{"compound": "reaction Co(iPr-amd)* → Co* + iPr-amd* on Al/Co-terminated CoAl(110)", "system": "iPr-amd: N,N'-diisopropylacetamidinate", "method": "harmonic transition-state theory on rev-vdW-DF2", "remark": "this method missed its lab check on barriers; the program warned about an electronic state", "log10 k_fwd (s⁻¹) at 200 °C": 7.7, "log10 k_fwd (s⁻¹) at 300 °C": 8.6, "log10 k_fwd (s⁻¹) at 400 °C": 9.3, "log10(k_rev/s⁻¹) at 300 °C, per site at unit coverages": 9.4}
{"compound": "the reaction Rh(acac)(cod)* → Rh(CH3C(O)CHC(CH2)O)(cod)* + H* on Rh(111) precovered with 10.2 Si per nm²", "system": "1.57 nm² cell, acac: acetylacetonate, cod: 1,5-cyclooctadiene", "method": "harmonic transition-state theory on optB88-vdW//rev-vdW-DF2", "remark": "the same calculation in rev-vdW-DF2 missed its lab check on clean surfaces' barriers; a bond is so stretched that an adsorbate may be little more than its pieces; an adsorbed state may be short-lived; the barrier may be far too high, as the path may not begin at the reactant's lowest pose; only an estimate, as no saddle converged; may be too fast, as any rise to the separated fragments isn't counted", "log10 k_fwd (s⁻¹) at 200 °C": -1.9, "log10 k_fwd (s⁻¹) at 300 °C": 0.6, "log10 k_fwd (s⁻¹) at 400 °C": 2.3}
{"compound": "splitting of adsorbed SiClF3 into adsorbed SiClF2 and one fluorine adatom on the silicon-terminated (10-11) plane of hexagonal MoSi2", "method": "harmonic transition-state theory on r²SCAN+rVV10//rev-vdW-DF2", "remark": "the same calculation in rev-vdW-DF2 missed its lab check on barriers", "log10 k_fwd (s⁻¹) at 200 °C": 1.2, "log10 k_fwd (s⁻¹) at 300 °C": 3.1, "log10 k_fwd (s⁻¹) at 400 °C": 4.4, "log10(k_rev/s⁻¹) at 300 °C, per site at unit coverages": 0.8, "log10 of the reactive sticking coefficient at 300 °C": -10.2}
{"compound": "the reaction Al(acac)(CH3)* → Al(CH3)* + acac* on Mo(110)", "system": "acac: acetylacetonate", "method": "harmonic transition-state theory on RPBE//rev-vdW-DF2", "remark": "DFT didn't follow the whole path", "log10 k_fwd (s⁻¹) at 200 °C": 7.0, "log10 k_fwd (s⁻¹) at 300 °C": 8.1, "log10 k_fwd (s⁻¹) at 400 °C": 8.9, "log10(k_rev/s⁻¹) at 300 °C, per site at unit coverages": 7.7}
{"compound": "the reaction Al(CH3CH(CH2)CH3)2* + TaBr5* → Al(CH3CH(CH2)CH3)2Br* + TaBr4* on Al-terminated Al3Ta(110)", "method": "harmonic transition-state theory on optB88-vdW//rev-vdW-DF2", "remark": "the same calculation in rev-vdW-DF2 missed its lab check on barriers; a lower minimum lies just before the saddle", "200 °C forward rate constant per site at unit coverages, log10(k/s⁻¹)": 12.5, "300 °C forward rate constant per site at unit coverages, log10(k/s⁻¹)": 12.4, "400 °C forward rate constant per site at unit coverages, log10(k/s⁻¹)": 12.3}
{"compound": "cleavage of adsorbed SiIOCH(CH2N(CH3)2)(CH3) into surface-bound 1-dimethylamino-2-propoxide and SiI fragments on Ni/Si-terminated NiSi(111)", "system": "dmap: 1-dimethylamino-2-propoxide", "method": "harmonic transition-state theory on RPBE//rev-vdW-DF2", "remark": "close to its periodic image, so may depend on the cell's size; the barrier may be too low, as DFT didn't follow the whole path", "log10 k_fwd (s⁻¹) at 200 °C": 8.9, "log10 k_fwd (s⁻¹) at 300 °C": 9.4, "log10 k_fwd (s⁻¹) at 400 °C": 9.9, "log10(k_rev/s⁻¹) at 300 °C, per site at unit coverages": 0.5}
{"compound": "decomposition of surface-bound CHCHCHC to CHCHCH* and a carbon adatom on Si-terminated C54 TiSi2 (111)", "method": "harmonic transition-state theory on r²SCAN+rVV10//rev-vdW-DF2", "remark": "the same calculation in rev-vdW-DF2 missed its lab check on barriers; the surface itself rearranges; the saddle has no imaginary mode on a rigid slab; the barrier may be too low, as DFT didn't follow the whole path", "log10 k_fwd (s⁻¹) at 200 °C": -1.5, "log10 k_fwd (s⁻¹) at 300 °C": 1.1, "log10 k_fwd (s⁻¹) at 400 °C": 3.0, "log10(k_rev/s⁻¹) at 300 °C, per site at unit coverages": -0.8}
{"compound": "reaction Ir(EtCp)(cod)* → Ir(EtCp)* + cod* on Ir(111) precovered with 7.4 O per nm²", "system": "1.61 nm² cell, cod: 1,5-cyclooctadiene", "method": "harmonic transition-state theory on r²SCAN+rVV10//rev-vdW-DF2", "remark": "the same calculation in rev-vdW-DF2 missed its lab check on clean surfaces' barriers; includes a transfer of charge that depends on the cell, and is probably overstated; DFT didn't follow the whole path; may be too fast, as any rise to the separated fragments isn't counted", "log10 k_fwd (s⁻¹) at 200 °C": -6.1, "log10 k_fwd (s⁻¹) at 300 °C": -2.6, "log10 k_fwd (s⁻¹) at 400 °C": -0.2}